First-principles data

4H-Au (P63/mmc); EAM (force field); lowest optical phonon frequency at Γ (imaginary shown as negative): 34.08 cm-1
TaNb3VN5 (Cm); PET-OMat-S (machine-learned potential); lowest optical phonon frequency at Γ (imaginary shown as negative): 135.3 cm-1
TlBi2 (P6/mmm, #191); GGA-PBE; lowest optical phonon frequency at Γ (imaginary shown as negative): 34.43 cm-1
RbN2 (I4/mmm, #139), -0.75% (100) biaxial strain; PET-OMat-S (machine-learned potential); lowest optical phonon frequency at Γ (imaginary shown as negative): 136.7 cm-1